First-principles data

DFT (PBEsol) predicts that HfO2 [Pca21] (-2% [010] uniaxial strain) has a total energy per atom referenced to zero strain of 4.560 meV per atom and a uniaxial normal stress (compression negative) of -6.353 GPa. DFT-LDA predicts that PtCs2S2 [Immm] has a ΔEf of -1.09 eV atom⁻¹. hybrid DFT (HSE06) gives ZnCdMg2O4 [I-42m] (+0.8% biaxial strain parallel to (001)) a computed energy band gap of 2.99 eV. hybrid DFT (HSE06) predicts that CuAl [Pm-3m] (+0.8% biaxial strain in the (001) plane) (remark: without LO-TO splitting) has an ω_max(Γ) of 241 cm-1. DFT (PBEsol) predicts that Ta3HfCN3 [Pm-3m] has a N(E) within ~0.2 eV of EF of 0.386 states/eV per atom, a Hill shear modulus of 172.1 GPa, a polycrystalline Young's modulus (Hill) of 441.1 GPa, a C11 of 713.3 GPa, a C12 of 147.5 GPa and a C44 of 122.0 GPa. rSCAN gives Li2RbCsI4 [Imm2] an average volume per atom of 41.8 Å³ per atom. PET-MAD-S 1.6 (machine-learned potential) gives RbIF2 [P63/mmc] (in the CsIF2 lattice) (remark: without LO-TO splitting) an ω_max(Γ) of 474 cm-1. HSE06+BSE predicts that Li3LuBr6 [R3] (remark: doubtful) has a lowest direct exciton binding energy of 1.433 eV, a lowest bright exciton energy of 4.585 eV and a n at 589 nm including e–h interaction of 2.012. PET-OMAD-S (machine-learned potential) gives Ga3PAsSb [C2221] a Hill shear modulus of 37.12 GPa, a polycrystalline Young's modulus (Hill) of 92.90 GPa, a Poisson's ratio (Voigt–Reuss–Hill average) of 0.251, a HV (empirical estimate) of 5.606 GPa, a longitudinal acoustic velocity (polycrystalline average) of 4.655 km/s and a polycrystalline transverse sound velocity of 2.684 km/s. DFT (PBEsol) gives PbCs2H4 [I4/mmm] a computed energy band gap of 0.00 eV. DFT (r2SCAN) gives Mg3Hg2S5 [R3m] a lowest zone-center optical phonon frequency (negative if imaginary) of 21.05 cm-1. hybrid DFT (HSE06) predicts that GaAu2Mn [Fm-3m] (remark: without LO-TO splitting) has an ω_max(Γ) of 169 cm-1. DFT (r2SCAN) predicts that SnAgTi [P63/mmc] has a 300 K lattice-scattering resistivity in the basal plane of 154.7 micro-ohm cm, a c-axis electron-phonon resistivity at 300 K of 34.91 micro-ohm cm, a λ of 0.386 and an electron mean free path at 300 K of 3.993 nm. r2SCAN+rVV10 gives SnTe2 [P63/mmc] (on the lattice of TiTe2) a lowest zone-center optical phonon frequency (negative if imaginary) of 18.32 cm-1. WC predicts that In2AgNi3Au2 [C222] (remark: doubtful: it includes the strain energy of another functional's geometry) has a ΔEf of -0.04 eV atom⁻¹. LDA+SOC predicts that IrAgK2H6 [P-3m1] has a conduction-band effective mass of 0.67 m0. DFT (r2SCAN) gives WB [I41/amd] (in the VB lattice) a mean NN distance of 2.007 Å and an average W-site bond length (7 nearest neighbors) of 2.240 Å. DFT-LDA predicts that InCdAgSe3 [Cm] (remark: doubtful: it includes the strain energy of another functional's geometry) has a ΔEf of -0.38 eV atom⁻¹. MACE-MPA-0 (machine-learned potential) predicts that α-Ta2C [P-3m1] (+0.8% biaxial strain in the (11-20) plane) (remark: without LO-TO splitting) has an ω_max(Γ) of 565 cm-1. DD-r2SCANH predicts that MoLaN3 [Pmc21] has a computed energy band gap of 2.17 eV. DFT (PBEsol) predicts that Li2RbCsBr2Cl2 [Amm2] has an average volume per atom of 29.9 Å³ per atom. r2SCAN+D3(BJ) gives 2H-WS2 [P63/mmc] (+2% biaxial strain in the (0001) plane, other dimensions held) a mean NN distance of 2.420 Å, a smallest first-neighbour distance of tungsten of 2.420 Å and a longest W–X distance (X = first-shell neighbor) of 2.420 Å. hybrid DFT (HSE06) predicts that GaVO4 [F-43m] has a computed energy band gap of 5.30 eV. DFT (r2SCAN) gives In5Ga2As2Sb5 [R3m] a theoretical density of 5.549 g/cc, a mean NN distance of 2.677 Å, a unit-cell parameter a of 4.464 Å, a cell parameter along the c axis of 76.61 Å and an average In-site bond length (4 nearest neighbors) of 2.762 Å.